Simulation summary

r2SCAN run on La3ZnSi (P-1) finished: K_0 = 37 GPa